Computed values

[SG4] BaIn4O7 (Pmmn): onset of the high-absorption region (α ≥ 10/μm) = 2.716 eV, optical reflectance for 589 nm light = 16.45 %, n(589 nm) = 2.316, k (589 nm) = 0.304, n(193 nm) = 1.935, k (193 nm) = 0.667
[DFT-LDA] Pb4SnSTe4 (I4/mmm), -2.4% uniaxial strain along [001]: V/N = 30.6 A^3/atom